DFT results

clean Mo(110) surface, reaction Si(OH)(OtBu)3 → Si(OH)(OtBu)2* + OtBu* (Si(OH)(OtBu)3 = tris(tert-butoxy)(hydroxy)silane) at a full inhibitor layer of butanethiol (bound by BuSH → C4H9S* + ½ H2; 5.9 per nm²), less one molecule per cell,, 1.54 nm² cell, gas at 10 Pa | transition-state theory on optB88-vdW//r2SCAN+rVV10 (remark: not checked against measurements; a structure isn't fully relaxed; a surface atom is drawn up, over an unknown barrier; from a constrained structure, not a true saddle; the inhibitors move aside, over an unknown barrier; with estimated vibrations) | log10 of the rate constant of the reaction from the adsorbed state in s⁻¹ (250 °C) -67.2
amorphous HfO2 with 6.7 OH/nm², reaction O-H* + HfCpCl3 → O-HfCl3* + CpH (HfCpCl3 = trichloro(cyclopentadienyl)hafnium) at a full inhibitor layer of acetylacetone (enol) (bound by Hacac + OH* → C5H7O2* + H2O; 3.3 per nm²), less one molecule per cell,, 1.19 nm² cell, gas at 10 Pa | transition-state theory on rev-vdW-DF2//r2SCAN+rVV10 (remark: not checked against measurements; one patch of a glass that a learned potential made; with estimated vibrations) | log10 of the rate constant of the reaction from the adsorbed state in s⁻¹ (250 °C) -1.8
native cobalt oxide, modelled as wurtzite CoO(0001) with 5.7 bridging OH/nm², reaction MoO2Cl2 → MoO2Cl* + Cl* at a full inhibitor layer of aniline (bound by aniline + OH* → C6H6N* + H2O; 3.6 per nm²), 1.40 nm² cell, gas at 10 Pa | transition-state theory on optB88-vdW//r2SCAN+rVV10 (remark: not checked against measurements; a higher saddle may lie on the way; from a constrained structure, not a true saddle; this method nearly closes the oxide's gap; with estimated vibrations) | log10 of the rate constant of the reaction from the adsorbed state in s⁻¹ (400 °C) 11.1
amorphous Al2O3 with 7.2 OH per nm², carrying the product of O-H* + MoOF4 → O-MoOF3* + HF, reaction MoOF3* + H2 → MoHF3(OH)*, 1.11 nm² cell, gas at 10 Pa | transition-state theory on ωB97M-V//r2SCAN+rVV10 (remark: not checked against measurements; a lower path may exist; one patch of a glass that a learned potential made; the slab has a lower form; with estimated vibrations) | log10 of the rate constant of the reaction from the adsorbed state in s⁻¹ (250 °C) -11.0